YRh$_3$C (Pm-3m) by r²SCAN → absorptive part of the interband relative permittivity at 3 eV 16, absorptive part of the interband relative permittivity at 5 eV 12
C$_{19}$H$_{13}$ClO (Pc) by r2SCAN+rVV10 → 3p-projected electron count per Cl site in the occupied bands 5.1, centroid of the occupied Cl 3p PDOS (E$_{VBM}$ = 0) -3.54 eV
K$_2$SnCl$_4$·H$_2$O (Pnma) by r²SCAN → b-axis hole mass m$_h$,b 2.6 m_0, hole effective mass along the a axis 7.3 m_0, c-axis hole mass m$_h$,c 10 m_0
Tl$_4$Bi$_3$MnS$_8$ (R-3m) by r2SCAN+rVV10 → magnitude of the Mn spin magnetic moment with spin-orbit coupling 4.27 μ_B, spin contribution to the total magnetic moment with SOC 4.40 μB per formula unit
La$_3$Ni$_4$Si$_2$ (C2/m) by r²SCAN → elastic constant C$_{11}$ 115 GPa, elastic constant C$_{12}$ 49.3 GPa, elastic constant C$_{13}$ 65.0 GPa, elastic constant C$_{22}$ 144 GPa, elastic constant C$_{23}$ 61.1 GPa, elastic constant C$_{33}$ 125 GPa
NbVAl6 (P4/mmm) by r²SCAN → shear elastic modulus 113 GPa, Young's modulus E 264 GPa, Poisson ratio (ν) 0.17, ρ$_{calc}$ 4.20 g/cm³, bulk modulus 134 GPa, elastic anisotropy (universal index) 0.22
Sc$_4$C$_2$O (R-3m) by r²SCAN → DOS at E$_F$ 0.32 per eV per atom
LaPt$_5$Ge$_2$ (Immm) by r²SCAN → 4s-projected electron count per Ge site in the occupied bands 1.4, occupied Ge 4s band centre relative to E$_F$ -10.00 eV, 4p-projected electron count per Ge site in the occupied bands 2.8, occupied Ge 4p band centre relative to E$_F$ -4.87 eV
WRuB (C2/m) by r²SCAN → E$_f$ -0.25 eV atom⁻¹
CsAg$_3$ZrTe$_4$ (P2$_1$/m) by r2SCAN+rVV10 → 5s-projected electron count per Te site in the occupied bands 1.8, centroid of the occupied Te 5s PDOS (E$_{VBM}$ = 0) -10.92 eV, 5p-projected electron count per Te site in the occupied bands 4.6, centroid of the occupied Te 5p PDOS (E$_{VBM}$ = 0) -2.27 eV
SrCa$_2$SnBr$_8$ (P2/m) by r2SCAN+rVV10 → V$_{zz}$ at the Sr nucleus -1.08 ×10²¹ V/m², quadrupole asymmetry parameter for strontium 0.73, magnitude of the Sr quadrupole coupling constant 7.96 MHz, highest nuclear quadrupole resonance frequency of strontium 1.27 MHz, V$_{zz}$ at the Ca nucleus -0.67 ×10²¹ V/m², quadrupole asymmetry parameter for calcium 0.94
Pt$_3$Sn$_2$Ge$_2$ (C2/m) by r²SCAN → Pt 5d projected DOS at the Fermi level (states/eV per Pt atom) 0.16, Sn 5s projected DOS at the Fermi level (states/eV per Sn atom) 0.046, Sn 5p projected DOS at the Fermi level (states/eV per Sn atom) 0.45, Ge 4s projected DOS at the Fermi level (states/eV per Ge atom) 0.053, Ge 4p projected DOS at the Fermi level (states/eV per Ge atom) 0.25